Q: What does rev-vdW-DF2 give for Ni(EtCp)2 adsorbed on Ni/Si-terminated NiSi(111) precovered with 2.6 Si per nm² (in-plane cell area 1.54 nm²)?
A: The shortest C–Si bond length between adsorbate and surface is 1.93 angstrom, the max. C-C bond length (adsorbate) is 1.56 angstrom and the longest intra-adsorbate Ni-C bond length is 2.14 angstrom.

Q: What does rev-vdW-DF2 give for SiH$_{3}$OC(CH$_{3}$)(CHC(CH$_{3}$)(O))* on mixed Co/Si-terminated CoSi$_{2}$(110) (remark: a lower, chelated state may have been missed; some starts fell apart, so it may be short-lived)?
A: The shortest C–Si bond length between adsorbate and surface is 1.94 angstrom, the shortest O–Si bond length between adsorbate and surface is 1.69 angstrom, the shortest C–Co bond length between adsorbate and surface is 2.23 angstrom, the max. C-C bond length (adsorbate) is 1.52 angstrom, the longest intra-adsorbate C-O bond length is 1.44 angstrom and the d_O–Si of the adsorbed species is 1.68 angstrom.